First-principles data

Ta-Fe-Ga compound Ta$_{6}$FeGa$_{2}$ (space group P-62m) | r2SCAN | CIE L* 78 | CIELAB a* 1 | color parameter b* 3 | C* (CIELAB color) 3
magnesium nickel silicide (Mg$_{2}$NiSi) (space group P6$_{3}$/mmc) | r2SCAN | CIE L* 75 | CIELAB a* 0.00 | color parameter b* 0.00 | C* (CIELAB color) 0.00
Y6Ir5 (space group Immm) | r2SCAN | CIE L* 73 | CIELAB a* 8 | color parameter b* 9 | C* (CIELAB color) 12
Ca-Mg-Au-Sn compound Ca$_{2}$MgAu$_{4}$Sn$_{3}$ (space group P-4m2) | r2SCAN | CIE L* 77 | CIELAB a* 3 | color parameter b* -1 | C* (CIELAB color) 3
MoGaAl (space group P-1) | r2SCAN | CIE L* 76 | CIELAB a* -2 | color parameter b* 4 | C* (CIELAB color) 4
YCu4As2 (space group P42/mnm) | r2SCAN | CIE L* 76 | CIELAB a* -3 | color parameter b* -1 | C* (CIELAB color) 3
Hf-Pt-Zn compound HfPt$_{9}$Zn$_{2}$ (space group P4/mmm) | r2SCAN | CIE L* 82 | CIELAB a* -3 | color parameter b* -6 | C* (CIELAB color) 7
La2AuGaAl6 (space group P4mm) | r2SCAN | CIE L* 81 | CIELAB a* 1 | color parameter b* 2 | C* (CIELAB color) 3
Ti$_{5}$SiB$_{2}$ (space group I4/mcm) | r2SCAN | CIE L* 76 | CIELAB a* 0.00 | color parameter b* 4 | C* (CIELAB color) 4
Pd2AlBi (space group P4/mmm) | r2SCAN | CIE L* 83 | CIELAB a* -3 | color parameter b* 1 | C* (CIELAB color) 3
strontium sulfide (Sr$_{4}$S$_{3}$) (space group R-3m) | r2SCAN+rVV10 | CIE L* 43 | CIELAB a* -15 | color parameter b* 9 | C* (CIELAB color) 17
Sr-Y-Rh-Sn compound Sr$_{2}$YRh$_{4}$Sn$_{3}$ (space group P-4m2) | r2SCAN | CIE L* 76 | CIELAB a* -2 | color parameter b* 1 | C* (CIELAB color) 3
Pd-Pt-Ga compound PdPtGa (space group Pnma) | r2SCAN | CIE L* 81 | CIELAB a* 0.00 | color parameter b* 7 | C* (CIELAB color) 7
BiY$_{6}$P$_{2}$Te$_{3}$ (space group C2/m) | r2SCAN+rVV10 | CIE L* 60 | CIELAB a* 3 | color parameter b* -3 | C* (CIELAB color) 5
erbium palladium silicide (ErPdSi) (space group Pmmn) | r2SCAN | CIE L* 74 | CIELAB a* 0.00 | color parameter b* 0.00 | C* (CIELAB color) 0.00
La-Au-In compound La$_{8}$Au$_{2}$In (space group C2/m) | r2SCAN | CIE L* 85 | CIELAB a* -2 | color parameter b* 4 | C* (CIELAB color) 4
IrSrGeSi$_{2}$ (space group I4mm) | r2SCAN | CIE L* 78 | CIELAB a* 1 | color parameter b* 10 | C* (CIELAB color) 10
Au-In compound Au$_{5}$In$_{6}$ (space group C2/m) | r2SCAN | CIE L* 91 | CIELAB a* -1 | color parameter b* 0.00 | C* (CIELAB color) 1
Sm-Co-Ga compound SmCoGa$_{5}$ (space group P4/mmm) | r2SCAN | CIE L* 79 | CIELAB a* -1 | color parameter b* -5 | C* (CIELAB color) 5
Y$_{6}$P$_{5}$F (space group C2/m) | r2SCAN | CIE L* 61 | CIELAB a* -6 | color parameter b* -3 | C* (CIELAB color) 6
Sc4SeS3 (space group P63/mmc) | r2SCAN | CIE L* 84 | CIELAB a* -4 | color parameter b* 48 | C* (CIELAB color) 48
Ba-Pt-Sn compound BaPt$_{4}$Sn$_{2}$ (space group I4/mcm) | r2SCAN | CIE L* 73 | CIELAB a* 2 | color parameter b* 4 | C* (CIELAB color) 4
Nb-Pd-Cu compound Nb$_{3}$PdCu (space group I4mm) | r2SCAN | CIE L* 81 | CIELAB a* -1 | color parameter b* 0.00 | C* (CIELAB color) 1
Sc-Ru-Sn compound Sc$_{3}$Ru$_{4}$Sn (space group R-3m) | r2SCAN | CIE L* 71 | CIELAB a* -2 | color parameter b* -1 | C* (CIELAB color) 2
Sc-Hf-Pd compound ScHf$_{2}$Pd$_{3}$ (space group Imma) | r2SCAN | CIE L* 73 | CIELAB a* 5 | color parameter b* 21 | C* (CIELAB color) 22
La-Mg-Rh-Ga compound LaMgRh$_{2}$Ga$_{2}$ (space group P-3m1) | r2SCAN | CIE L* 77 | CIELAB a* 3 | color parameter b* 5 | C* (CIELAB color) 6
Sr2Cu3Si5 (space group Ibam) | r2SCAN | CIE L* 76 | CIELAB a* 0.00 | color parameter b* 1 | C* (CIELAB color) 1
AgSeF$_{6}$ (space group Fm-3m) | r2SCAN | CIE L* 72 | CIELAB a* 30 | color parameter b* 113 | C* (CIELAB color) 117
Sc-Rh-Al compound ScRh$_{6}$Al$_{5}$ (space group Cmmm) | r2SCAN | CIE L* 73 | CIELAB a* 2 | color parameter b* 1 | C* (CIELAB color) 2
Hf-Rh-In compound HfRh$_{4}$In$_{3}$ (space group I4/mmm) | r2SCAN | CIE L* 77 | CIELAB a* 0.00 | color parameter b* 3 | C* (CIELAB color) 3
Ta4NiIr (space group I422) | r2SCAN | CIE L* 80 | CIELAB a* 1 | color parameter b* 1 | C* (CIELAB color) 1
Mn2FeSi (space group I4/mmm) | r2SCAN | CIE L* 77 | CIELAB a* 0.00 | color parameter b* 0.00 | C* (CIELAB color) 0.00